{"compound": "Sr2Pd4Sn3Sb", "space_group": "P-4m2", "method": "r2SCAN", "5s-projected electron count per Sb site in the occupied bands": 1.7, "occupied Sb 5s band centre relative to EF [eV]": -9.67, "5p-projected electron count per Sb site in the occupied bands": 3.6, "occupied Sb 5p band centre relative to EF [eV]": -3.30}
{"compound": "Eu2GaI (europium gallium iodide)", "space_group": "P21/m", "method": "r²SCAN+rVV10", "5d-projected electron count per Eu site in the occupied bands": 1.5, "occupied Eu 5d band centre relative to EF [eV]": -2.69, "4f-projected electron count per Eu site in the occupied bands": 6.9, "occupied Eu 4f band centre relative to EF [eV]": -0.39, "4s-projected electron count per Ga site in the occupied bands": 1.1, "occupied Ga 4s band centre relative to EF [eV]": -5.98}
{"compound": "Mo2FeGaN", "space_group": "P4/mmm", "method": "r2SCAN", "4d-projected electron count per Mo site in the occupied bands": 5.1, "occupied Mo 4d band centre relative to EF [eV]": -2.92, "3d-projected electron count per Fe site in the occupied bands": 6.7, "occupied Fe 3d band centre relative to EF [eV]": -2.69, "4s-projected electron count per Ga site in the occupied bands": 1.1, "occupied Ga 4s band centre relative to EF [eV]": -7.77}
{"compound": "Y2RhPtSi4", "space_group": "Amm2", "method": "r2SCAN", "3p-projected electron count per Si site in the occupied bands": 2.9, "occupied Si 3p band centre relative to EF [eV]": -3.85}